Calculations on GaAl4B3N8 (space group P3m1) with r2SCAN+D3(BJ) yield a directionally averaged hole effective mass (harmonic mean) of 0.533 m_e.
With HSE, we obtain for Y2PN2 (space group I4/mmm) a computed bandgap energy of 0.00 eV.
With HSE, we obtain for MoAu3Te4 (molybdenum gold telluride) (space group P-43m) a mean density of states in a window of roughly ±0.2 eV centred on E_F of 0.248 states/eV per atom, a spin polarization near the Fermi level of 99.80 % and a largest atomic spin magnetic moment of 1.020 μB.
Calculations on ordered Mg0.5Zn0.5Pd (space group Fm-3m) with DFT-LDA yield an average volume per atom of 14.0 Å³ per atom.
Calculations on LaRuSnSi (lanthanum ruthenium tin silicide) (space group P21/m) (on the lattice of LaRuGeSi) with r²SCAN yield a mean nearest-neighbour distance of 2.557 Å and a ⟨d⟩ from the Sn site to its 3 NNs of 2.669 Å.
Calculations on HfZr3Ti3Tl intermetallic (space group P3m1) with PET-OMAD-S (machine-learned potential) yield a heat of formation of 0.01 eV/atom.
With r²SCAN, we obtain for Ir3Fe3Cu2 intermetallic (space group Cmmm) (-3.6% biaxial strain in the (001) plane, other dimensions held) a mean density of states in a window of roughly ±0.2 eV centred on E_F of 0.670 states/eV per atom, a spin polarization near the Fermi level of -6.13 % and a largest atomic spin magnetic moment of 2.843 μB.
With r²SCAN, we obtain for CaCoNi2Ga4 (space group R-3m) (-0.75% biaxial strain in the (10-10) plane) an a of 4.013 Å, a unit-cell edge length c of 26.78 Å, a density ρ of 6.653 g/cc, a mean nearest-neighbour distance of 2.513 Å, a min. Co–1NN distance of 2.470 Å and a longest Co–X distance (X = first-shell neighbor) of 2.478 Å.
With TASK, we obtain for RaAgSF (space group P4/nmm) (-1.5% uniaxial strain along [001]) a directionally averaged hole effective mass (harmonic mean) of 1.019 m_e.
Calculations on C14H18Br2At2N2 (space group P-1) (-1.5% uniaxial strain along [100]) with GGA-PBEsol (remark: doubtful: the cell isn't fully relaxed) yield a directionally averaged hole effective mass (harmonic mean) of 4.240 m_e, a strain energy of 0.181 meV per atom and a uniaxial tensile stress (negative in compression) of -0.133 GPa.
Calculations on Ta4ReS10 (space group Cm) with r2SCAN+rVV10 yield a ⟨d⟩ from the S site to its 3 NNs of 2.448 Å.
Calculations on NbAg2 intermetallic (space group Immm) (on the lattice of NbPt2) with revTPSS yield a mean density of states in a window of roughly ±0.2 eV centred on E_F of 0.697 states/eV per atom and a mean Fermi velocity ⟨v_F⟩ of 3.762 10⁵ m/s.